## amorphous SiO2 with 4.1 OH per nm², band of the C-C stretch of CH3 bonded to C (the lower in wavenumber of 2 such; 2 modes per cell) at the reacting site after the step O-H* + SiMe3(NEt2) → O-SiMe2(NEt2)* + CH4, 1.5 nm² cell
rev-vdW-DF2 results
remark: not checked against measurements; one small patch, and a learned potential made the glass; the product may have lower forms
per-cell infrared absorption intensity for light polarized normal to the surface: 1.5 km/mol